DFT results

Crystal; Space group; Method; Calculated band gap [eV]
Be2CaN2; I4/mcm, #140; DD-r²SCANH; 4.4
FNaRaSe; P4/nmm, #129; HSE06; 3.4
As2KMo2; I4/mmm, #139; r2SCAN; 0.0
NiPS; C2/c, #15; r2SCAN; 0.9
F6OsV; P-1, #2; r²SCAN+U; 0.1
BeF4Rb2; Pnma, #62; PBE0; 9.7
Ba2Si; Pnma, #62; HSE06; 0.3
S3O4Cl4; P1; rev-vdW-DF2; 2.4
H7K3O17S4; P1, #1; r²SCAN+rVV10; 6.3
BaBr6Ca2; Pbcn, #60; HSE06; 5.8
K2BaGe4; P3m1; r2SCAN; 0.9
C2Na2; Pa-3, #205; DD-r²SCANH; 7.0
FeSnSe2; P4/nmm; PBE; 0.0
BrF2; P1, #1; HSE06; 3.9
Cu6Zn3As4S12; R3; HSE06; 1.8
Cl7MoV2; C2/m, #12; r²SCAN+U+rVV10; 1.9